Simulation summary

r2SCAN meta-GGA gives Y5Rh2Pt (Fmmm) a unit-cell parameter a of 10.45 angstrom, a cell parameter along the b axis of 10.45 angstrom and a c-axis lattice parameter of 13.93 angstrom.

DFT (PBEsol) gives a Pt(Al) center in Cr3Si-type triniobium aluminide (Pt doping level: 12.5%) a density of states N(E) averaged over approximately E_F ± 0.4 eV of 1.149 states/eV per atom.

HSE06 hybrid DFT gives a (001)-oriented film of Ge1 Pt4 Y1 (~14 Å thick, indexed on the ordered crystal's axes) a density of states N(E) averaged over approximately E_F ± 0.2 eV of 0.280 states/eV per atom.

HSE06 hybrid DFT gives a Cr(Ru) center in Al6 Ru1 (Cmcm) (site fraction 1/4) a density of states N(E) averaged over approximately E_F ± 0.4 eV of 0.204 states/eV per atom.

LDA (VWN) gives a Pb(Bi) center in Bi1 Ga1 Pt5 (P4/mmm) (site fraction 1/4) a density of states N(E) averaged over approximately E_F ± 0.4 eV of 0.434 states/eV per atom.

HSE12 predicts that the (10-10) surface of MgPb2Se3 (P-3m1) (10.8 Å film) has a calculated lowest direct bandgap of 1.529 eV.

DFT (PBEsol) gives Al1 Ga3 Mg2 O8 (Cm) a max. Γ phonon freq. (computed cell) of 711.5 1/cm, a mixing energy relative to MgAl2O4 and MgGa2O4 in the R3m structure of -4.917 meV/atom and a harmonic mean of the directional hole effective masses of 2.083 m₀.

HSE06 hybrid DFT predicts that Se substituting for As (site 2 of 4) in In2AlAs2Sb (Cm) (25% Se) has a calculated electronic gap between occupied and empty levels of 0.000 eV.

r2SCAN meta-GGA predicts that Al substituting for In (site 3 of 5) in Au4In5Sn3 (Cm) (1 in 15) has a density of states N(E) averaged over approximately E_F ± 0.4 eV of 0.321 states/eV per atom.

r2SCAN+rVV10 gives a (101)-oriented Ca5 Pd4 Rh1 surface (P4/mmm) (film 10.3 angstroms in thickness) a work function Φ of 2.88 eV.

r2SCAN meta-GGA predicts that a neutral Li vacancy in NaLiSiH6 (P312) (72-atom cell) has a total spin magnetic moment of the cell of 1 μB and a largest on-site spin moment of 0.064 μB.

r2SCAN meta-GGA predicts that a V(Co) (q = 0) center in As1 Co1 Pd5 (P4/mmm) (supercell of 28 atoms) has an average outward displacement of the defect's nearest neighbors of -0.003 angstrom and a greatest distance moved by any host atom of 0.031 angstrom.

HSE12s gives CSi3 (Pmmn) a calculated bandgap energy of 0.00 eV.

DFT (PBEsol) gives a (010)-oriented Bi1 Cu1 Mn1 Se3 surface (P21/m) (film 7.8 angstroms in thickness) (remark: not the ground state) an ionization potential of 4.78 eV.

PET-OMat-S+D3(BJ) (machine-learned potential) gives Al3 In2 N8 Sc3 (P3m1) a formation energy from the elements of -1.17 eV/atom.

DFT (PBEsol) gives the (010) surface of Ag2SnSe3 (Fdd2) (12.8 Å film) a ⟨d_NN⟩ of 2.544 angstrom, an extent of the slab's atomic coordinates along the surface normal of 11.26 angstrom and a shortest interatomic distance of 2.505 angstrom.